rhombohedral calcium scandium niobium nitride (Ca₄ScNb₃N₈) (space group R-3m) by DFT-r2SCAN -> G-modulus 145 GPa, Young's modulus 349 GPa, Poisson's ratio 0.20, crystallographic density Dx 5.05 g/cm3, bulk modulus 193 GPa, AU 0.04
tetragonal calcium ruthenium gallium carbide (CaRu₂Ga₂C) (space group P4/mmm) by DFT-r2SCAN (remark: metallic, and in good metals electrons carry most of the heat) -> ratio of bulk to shear moduli (K/G) 1.60, longitudinal wave speed cL 6.27 km/s, S-wave velocity VS 3.66 km/s, average acoustic velocity 4.06 km/s, TD 485 K, minimal lattice thermal conductivity (k_min) 1.2 W m⁻¹ K⁻¹
Fe7Sn8 (space group P2/m) by DFT-r2SCAN -> DOS at the Fermi level (SOC included) 0.44 per eV per atom
orthorhombic scandium rhodium boride (Sc₃RhB₇) (space group Cmcm) by DFT-r2SCAN -> resistivity–mean free path product along the worst axis 32.0 ×10⁻¹⁶ Ω m²
RhPdPtSb (space group P4/nmm) by DFT-r2SCAN -> average Bader volume of Rh 15.5 Å³, average Bader volume of Pd 14.8 Å³, average Bader volume of Pt 17.5 Å³, average Bader volume of Sb 16.0 Å³
monoclinic thallium zinc iodide (Tl₂ZnI₄) (space group P2₁) by r2SCAN+rVV10 -> effective mass of electrons at an angle of 16° to the normal of the ab plane 0.60 m0, electron m* (∥ b) 0.85 m0, effective electron mass at 16° to the a direction 0.92 m0
monoclinic intermetallic Fe₃Ir₂ (space group C2/m) by DFT-r2SCAN -> DOS at the Fermi level (SOC included) 0.62 per eV per atom, cohesive energy including spin-orbit coupling 5.41 eV/atom
Ta2Sb5S12 (space group C2/m) by r2SCAN+rVV10 -> minimum tantalum–sulfur bond distance d_min 2.42 Å, minimum antimony–sulfur bond distance d_min 2.50 Å
hexagonal zirconium rhodium antimonide (Zr₆RhSb₂) (space group P-62m) by DFT-r2SCAN -> average interband dielectric loss factor ε″ over the 800–2500 nm band 35
hexagonal Ti₄ZnSbN₂ (space group P-6m2) by DFT-r2SCAN -> real part of the relative permittivity at 633 nm -1.4, imaginary part of the relative permittivity at 633 nm 21
tetragonal intermetallic V₃Ir₄Zn (space group P4/mmm) by DFT-r2SCAN -> abs(m_spin) on V (SOC) 0.72 Bohr magnetons
SrCr2As2 (space group I4/mmm) by DFT-r2SCAN -> orbital-resolved DOS at EF for Sr 4d (eV⁻¹ per Sr atom) 0.13, orbital-resolved DOS at EF for Cr 3d (eV⁻¹ per Cr atom) 0.80, orbital-resolved DOS at EF for As 4s (eV⁻¹ per As atom) 0.026, orbital-resolved DOS at EF for As 4p (eV⁻¹ per As atom) 0.33
HfTiBiP (space group P-3m1) by DFT-r2SCAN -> absorptive part of the interband relative permittivity at 0.5 eV 60, absorptive part of the interband relative permittivity at 0.75 eV 47, absorptive part of the interband relative permittivity at 1 eV 34, absorptive part of the interband relative permittivity at 1.25 eV 27, absorptive part of the interband relative permittivity at 1.5 eV 22, absorptive part of the interband relative permittivity at 2 eV 17
monoclinic potassium lead copper chloride (KPbCuCl₄) (space group P2₁/m) by r2SCAN+rVV10 -> occupied Cu 3d band center relative to the valence band maximum -0.69 eV, 3p orbital population per Cl atom (occupied states) 5.6, occupied Cl 3p band center relative to the valence band maximum -3.36 eV
hexagonal aluminum selenide (AlSe) (space group P6₃/mmc) by r2SCAN+rVV10 -> average Bader volume of Al 9.5 Å³, average Bader volume of Se 37.3 Å³
Sc4SnGeN (space group Cmcm) by DFT-r2SCAN -> saturation magnetization 0.060 T, spin polarization at the Fermi level 48 %